Computed values

MnLiS<sub>2</sub> in No. 58 by r2SCAN meta-GGA => formation energy -1.17 eV/atom
SrPF<sub>6</sub>Cl in No. 129 by DD-r²SCANH with spin-orbit coupling => theoretical band gap 10.33 eV